First-principles data

1. orthorhombic Fe2PtPd [Pmmm, no. 47], (110) surface plane, 4.3 Å thick film: WC magnetic moment 1.75 μB/atom
2. monoclinic Ir9Ag2Cu [Pm, no. 6]: r²SCAN (remark: doubtful: it includes the strain energy of another functional's geometry) E_form 0.20 eV atom⁻¹
3. TiS, (10-10) film, about 8 Å thick, with Te for the outermost S: HSEsol magnetic moment 0.37 μB/atom
4. orthorhombic Ti2MoReS8 [Pmm2, no. 25]: PBE+D3(BJ) density 5.013 g/cc, mean nearest-neighbor separation 2.388 Å, cell parameter a 3.176 Å, unit cell dimension b 11.81 Å, cell length c 5.600 Å, mean bond length at the Ti site for 6-fold coordination 2.412 Å
5. cubic CoNi [Fd-3m, no. 227]: GGA-PBEsol cell parameter a 6.921 Å, density 9.428 g/cc, mean nearest-neighbor separation 2.447 Å, shortest interatomic distance 2.447 Å
6. rock-salt InN [Fm-3m], neutral H interstitial, 32-atom cell, In-rich: LDA defect formation enthalpy ΔH_f 0.71 eV
7. orthorhombic SnGe [Imm2, no. 44], tin-site indium (site 1 of 5), In doping level: 20%: RPBE (remark: doubtful) density of states within about 0.4 eV of the Fermi energy 0.235 states/eV per atom
8. monoclinic Hf2ZrTiN4 [P2/m, no. 10], titanium-site tungsten, 1 out of 4: SCAN (remark: doubtful: it includes the strain energy of another functional's geometry) substitution energy 3.85 eV
9. monoclinic BaTa3O6 [Cm, no. 8], neutral tantalum monovacancy, 30-atom supercell: GGA-PBEsol mean radial displacement of the defect's first coordination shell (positive outward) 0.303 Å, max. displacement of host atoms 0.586 Å
10. Al5PAs3Sb [R3m], (11-20) surface, 8.2 Å film: GGA-PBE calculated minimum direct band gap 1.220 eV
11. In3Ga9TeSe2S9 [P31m]: r2SCAN+rVV10 (remark: doubtful: it includes the strain energy of another functional's geometry) energy relative to the composition-weighted average of InGa3SeS3 and InGa3TeS3 in their P3m1 forms -3.230 meV atom⁻¹
12. monoclinic In5P3Sb2 [Cm, no. 8]: PBE+D3(BJ) calculated energy gap between occupied and unoccupied states 0.000 eV
13. tetragonal SnGeO4 [I-4m2, no. 119], (100) surface plane, 3.9 Å thick film: AM05 electron affinity (EA) 5.09 eV
14. monoclinic TiIrSi2 [P21/m, no. 11], (001) surface plane, 12.0 Å thick film: PET-OMat-S (machine-learned potential) surface energy 1.82 J m-2
15. Sn3Ge4SiC2 [Cm]: GGA-PBE density 5.464 g/cc, mean nearest-neighbor separation 2.253 Å, cell parameter a 13.03 Å, unit cell dimension b 3.878 Å, cell length c 9.632 Å, interaxial angle β in the conventional cell 119.3 °
16. trigonal ZrAsBr [P3m1, no. 156]: PBE+D3(BJ) G_Hill 21.43 GPa, Hill-averaged Young's modulus 52.44 GPa, C11 92.54 GPa, C12 19.76 GPa, C13 9.36 GPa